Simulation summary

GGA-PBEsol gives rock salt AlN with Be on 4.17% of the cation sites and Ge on 4.17% of the cation sites (stress-free, one quasi-random Al44Be2Ge2N48 cell) (remark: the same calculation in HSE06 missed its lab check) a computed band gap (counting any defect levels) of 3.0 eV.

RPBE//rev-vdW-DF2 predicts that the reaction MoCp(CO)2(NO)* → MoCp(CO)2* + NO* on Mo(321) precovered with 10.8 H per nm² (supercell area of 1.67 nm²) (remark: a lower path, on which other bonds change too, may exist; the clean surface's value is doubtful) has a transition-state destabilisation relative to the clean surface, both energies referenced to the gas (positive = less stable) of 2.23 eV.

HISS gives Ga_Hf near the a-HfO$_{2}$/a-InGa$_{3}$Zn$_{2}$O$_{8}$ interface (distance to interface 1 = 6.1 Å, in a-HfO$_{2}$, O coordination number 7) (remark: one site in one model; shallow levels aren't counted; includes a wider rearrangement of the stack; a charge that is stable in HSE06 wasn't tried in r2SCAN) a preferred charge state for a Fermi level at the valence band top of amorphous InGa$_{3}$Zn$_{2}$O$_{8}$ of 2 e and a most stable charge state when E$_{F}$ lies at the CBM of a-InGa$_{3}$Zn$_{2}$O$_{8}$ of -1 e.

r²SCAN gives a tellurium–nitrogen defect pair (TeAs–NAs) in cubic gallium monoarsenide (charge +1, Cs symmetry, local vibrational mode: the 3rd highest of 3) a wave number within the harmonic approximation of 440 cm-1, an ω$_{harm}$ (64-site cell, 1 k-point) of 435 cm-1 and a harmonic LVM frequency (defect nitrogen as ¹⁵N instead of ¹⁴N) of 426 cm-1.